First-principles data

## monoclinic NbTaS5 (space group Pm, #6)
PET-OMAD-S (machine-learned potential) results
remark: without LO-TO splitting
highest phonon wavenumber at q = 0 (without LO–TO splitting): 415 cm-1